DFT results

Compound; Symmetry; Functional; Result
Cu3Au-type VIr3; -; r2SCAN; "ħω_p 5.55 eV; v_F,rms 6.14 ×10⁵ m/s; ρ_0λ product 10.7 ×10⁻¹⁶ Ω m²"
Tl3La2BiS6; C2/m, #12; r2SCAN+rVV10; conduction-band effective mass 0.30 m0
BaRhSnGe; P4/nmm, #129; r2SCAN; "reflectivity at 450 nm 47 %; reflectivity at 550 nm 47 %; reflectivity at 633 nm 59 %; reflectivity at 650 nm 60 %"
H-type lanthanum disilicate; P-1, #2; r2SCAN; "elastic modulus c44 32.7 GPa; elastic modulus c55 45.2 GPa; elastic modulus c66 41.5 GPa; elastic modulus c14 -1.0 GPa; elastic modulus c15 16.3 GPa; elastic modulus c16 -7.6 GPa"
bismuth triiodide (BiI3); P-31m, #162; r2SCAN+rVV10; "m* of holes parallel to the (001) plane 1.9 m0; hole effective mass along the c axis 1.5 m0"
Rh2AuSn; Fm-3m; r2SCAN; "orbital-resolved DOS at E_F for Rh 4d (eV⁻¹ per Rh atom) 0.48; orbital-resolved DOS at E_F for Au 5d (eV⁻¹ per Au atom) 0.10; orbital-resolved DOS at E_F for Sn 5s (eV⁻¹ per Sn atom) 0.015; orbital-resolved DOS at E_F for Sn 5p (eV⁻¹ per Sn atom) 0.092"
NbMnCo4; F-43m, #216; r2SCAN; "unscreened Drude ħω_p 3.53 eV; first (lowest) plasmon energy 9.58 eV; quasi-static Q_LSPR (−ε_1/ε_2) at 633 nm 0.07; solar energy absorption of an opaque layer 38 %; daylight transmission at 10 nm thickness 19 %; average interband contribution to Im(ε) in the 800–2500 nm range 55"
ScHf3Ir2; Pmc21, #26; r2SCAN; "ħω_p 2.66 eV; v_F,rms 2.60 ×10⁵ m/s; ρ_0λ product 20.1 ×10⁻¹⁶ Ω m²; smallest principal plasma frequency 2.09 eV; Drude plasma energy (maximum over directions) 3.41 eV; ρλ product along the best axis 12.6 ×10⁻¹⁶ Ω m²"
Rb4Hg3F10; I4/mmm; r2SCAN; "per-atom electron population of the occupied Rb(4p) states 6.0; occupied Rb 4p band center relative to the valence band maximum -9.09 eV; per-atom electron population of the occupied Hg(5d) states 9.9; occupied Hg 5d band center relative to the valence band maximum -4.44 eV; per-atom electron population of the occupied F(2p) states 5.8; occupied F 2p band center relative to the valence band maximum -2.81 eV"
Rb2Tm2NpS6; C2/m, #12; r2SCAN+rVV10; formation energy from the elements -2.09 eV per atom
Er5Si3C; P63/mcm, #193; r2SCAN; "ħω_p 2.05 eV; v_F,rms 2.22 ×10⁵ m/s; ρ_0λ product 28.8 ×10⁻¹⁶ Ω m²; smallest principal plasma frequency 1.30 eV; Drude plasma energy (maximum over directions) 3.04 eV; ρλ product along the best axis 14.8 ×10⁻¹⁶ Ω m²"
Y2TeS2; Immm, #71; r2SCAN+rVV10; K 49.5 GPa
K3Pu2ZrS6; C2/m, #12; r2SCAN+rVV10; "magnetic moment on the plutonium atom 4.88 μ_B; magnetic moment on the zirconium atom 0.24 μ_B"
Y2Rh5Ga2Bi; P4/mbm, #127; r2SCAN; "mean atoms-in-molecules (AIM) charge on Y 1.75 e; mean atoms-in-molecules (AIM) charge on Rh -0.82 e; mean atoms-in-molecules (AIM) charge on Ga 0.22 e; mean atoms-in-molecules (AIM) charge on Bi 0.17 e"
C19H11NO2RuS; P-1; r2SCAN+rVV10; "energy above the ground-state hull 221 meV atom⁻¹; cohesive energy 5.57 eV per atom; crystallographic density D_x 1.83 g/cm^3"
Ti2NbMo2; R-3m; r2SCAN; "elastic modulus c11 251 GPa; elastic modulus c12 152 GPa; elastic modulus c13 131 GPa; elastic modulus c33 264 GPa; elastic modulus c44 65.8 GPa; elastic modulus c14 15.7 GPa"
Ru2TaAl; P4/mmm, #123; r2SCAN; "mean atoms-in-molecules (AIM) charge on Ru -1.66 e; mean atoms-in-molecules (AIM) charge on Ta 1.37 e; mean atoms-in-molecules (AIM) charge on Al 1.95 e"
CoTcO5; C2/c, #15; r2SCAN+U; formation energy from the elements -1.36 eV per atom
Ti6InBi; Amm2, #38; r2SCAN; "EFG tensor eigenvalue V_zz for In 1.83 ×10²¹ V/m²; asymmetry parameter η of the In EFG tensor 0.79; magnitude of e²qQ/h at the In site 34.2 MHz; position of the highest-frequency peak in the indium NQR spectrum 5.40 MHz; EFG tensor eigenvalue V_zz for Bi 7.15 ×10²¹ V/m²; asymmetry parameter η of the Bi EFG tensor 0.05"
La2Rh4GeSi3; P-4m2, #115; r2SCAN; "interband ε_2 at 0.5 eV 49; interband ε_2 at 0.75 eV 51; interband ε_2 at 1 eV 49; interband ε_2 at 1.25 eV 30; interband ε_2 at 1.5 eV 16; interband ε_2 at 2 eV 12"
LaAgSb; P63/mmc, #194; r2SCAN+rVV10; "average Bader volume per La atom 23.5 Å^3; average Bader volume per Ag atom 22.7 Å^3; average Bader volume per Sb atom 34.5 Å^3"
KScHBP2O9; P-1; r2SCAN; "elastic modulus c24 -12.5 GPa; elastic modulus c25 7.3 GPa; elastic modulus c26 -7.6 GPa; elastic modulus c34 -20.4 GPa; elastic modulus c35 6.8 GPa; elastic modulus c36 -10.1 GPa"
LaPd2Al4; Pnma, #62; r2SCAN; DOS at the Fermi level 0.36 per eV per atom
HoNiGe3; Cmmm, #65; r2SCAN; cell volume per atom 17.6 Å3/atom